Simulation summary

Ni₂Fe (C2/m, #12) was studied in r2SCAN meta-GGA, where its electronic density of states at the Fermi level N(EF) equals 0.82 per eV per atom.

PaK₂I₈ (C2/m, #12) was studied in r²SCAN+rVV10, where its electronic density of states at the Fermi level N(EF) equals 0.22 per eV per atom.

Within r2SCAN meta-GGA, BiIr₂Ca₅ (I4/mcm, #140) is found to have an electronic density of states at the Fermi level N(EF) of 0.40 per eV per atom.

Within r2SCAN meta-GGA, RaTl3 (P63/mmc) is found to have an electronic density of states at the Fermi level N(EF) of 0.55 per eV per atom.

Y2Ru3PtSi4 (P-4m2) was studied in r2SCAN meta-GGA, where its electronic density of states at the Fermi level N(EF) equals 0.35 per eV per atom.

Within r2SCAN meta-GGA, Al₂Rh₄FeMg (P4/mmm, #123) is found to have an electronic density of states at the Fermi level N(EF) of 0.16 per eV per atom.

Within r²SCAN+rVV10, CrIn₂BiS₆ (P2₁/m, #11) is found to have an electronic density of states at the Fermi level N(EF) of 0.092 per eV per atom.

Nb2VW8 (C2/m) was studied in r2SCAN meta-GGA, where its electronic density of states at the Fermi level N(EF) equals 0.39 per eV per atom.

Ge₁₄Si₁₇P (Pm, #6) was studied in r2SCAN meta-GGA, where its electronic density of states at the Fermi level N(EF) equals 0.10 per eV per atom.

Ti₅HfN₅ (C2/m, #12) was studied in r2SCAN meta-GGA, where its electronic density of states at the Fermi level N(EF) equals 0.50 per eV per atom.

Within r2SCAN meta-GGA, Sn₂MnTa₆ (P6̄2m, #189) is found to have an electronic density of states at the Fermi level N(EF) of 0.57 per eV per atom.

Within r2SCAN meta-GGA, Pd₂HoGe (Pnma, #62) is found to have an electronic density of states at the Fermi level N(EF) of 0.30 per eV per atom.